Experiment gives bulk Nb (Im-3m) a band gap of 0 eV (a metal, no gap). At the DFT (LDA) level, the (001) surface of Nb (Im-3m) (4.9 Å film) shows a computed band gap of 0.00 eV. At the r2SCAN+rVV10 level, a sheet of Bi1 Ge1 Sc1 Te4 (R3m) (1 layer) (remark: doubtful) shows an ionization potential of 4.76 eV. At the DFT (r2SCAN) level, a sheet of O4 Pb3 Sn1 (Pmm2) (1 layer) shows a computed minimum direct energy gap of 2.887 eV. According to hybrid DFT (HSE06), S1 Se1 Sn1 (Cm) (remark: doubtful: the k-points may have missed a band edge, or a crossing of bands) has a computed minimum direct energy gap of 1.582 eV.